V2O5 (vanadium pentoxide) in I4/mmm, at 4 GPa | PBE+D2 | density of states within about 0.2 eV of the Fermi level 0.283 states/eV per atom
PtHfTe4 in P2/m | PBE+D3(BJ) | density of states within about 0.2 eV of the Fermi level 0.381 states/eV per atom
TiAlHf2C4 in Pmmm, +1% uniaxial strain along [100], other dimensions held | DFT-PBE | density of states within about 0.2 eV of the Fermi level 0.334 states/eV per atom
TeSe3 in P4/mmm, -0.8% uniaxial strain along [001] | DFT-PBEsol (remark: doubtful) | density of states within about 0.2 eV of the Fermi level 0.496 states/eV per atom
Bi2In2Te3 in R-3m | PBE+D3(BJ) | density of states within about 0.2 eV of the Fermi level 0.384 states/eV per atom
rock-salt ZrC in Fm-3m, +4.5% uniaxial strain along [001], other dimensions held | DFT-PBEsol | density of states within about 0.2 eV of the Fermi level 0.160 states/eV per atom | mean Fermi velocity 5.482 10⁵ m/s
HfVB2 in Pmn21 | DFT (r2SCAN) | density of states within about 0.2 eV of the Fermi level 0.399 states/eV per atom
FeCo in Cm | DFT (LDA) | density of states within about 0.2 eV of the Fermi level 0.768 states/eV per atom | spin polarisation near the Fermi level -63.53 % | largest spin moment on one atom 2.715 μB [measured: FeCo (Pm-3m): ordered moment = 2.9 μB (for Fe)]
CuS in P63mc | DFT (LDA) | density of states within about 0.2 eV of the Fermi level 0.707 states/eV per atom | mean Fermi velocity 4.725 10⁵ m/s | energy relative to the P63/mmc structure 32.40 meV/atom
GdPt4In in F-43m, +1.5% biaxial strain in the (001) plane | WC | density of states within about 0.2 eV of the Fermi level 0.568 states/eV per atom | spin polarisation near the Fermi level -1.65 % | largest spin moment on one atom 6.905 μB
TaHfCSi in R3m, +1.2% biaxial strain in the (0001) plane | DFT-PBE | density of states within about 0.2 eV of the Fermi level 0.706 states/eV per atom | mean Fermi velocity 3.698 10⁵ m/s | energy relative to the unstrained cell 2.568 meV/atom | mean in-plane stress, positive in tension 1.879 GPa
TiIrSi2 in P21/m, +0.75% uniaxial strain along [001] | DFT-PBEsol | density of states within about 0.2 eV of the Fermi level 0.552 states/eV per atom | energy relative to the unstrained cell 0.382 meV/atom | uniaxial stress, positive in tension 1.045 GPa